## Ir₂PtAl₄ (space group #12)
LDA results
remark: doubtful: it includes the strain energy of another functional's geometry
excess enthalpy over a mechanical mixture of C2/m Ir₃Al₄ and C2/m Pt₃Al₄: -3.801 meV atom⁻¹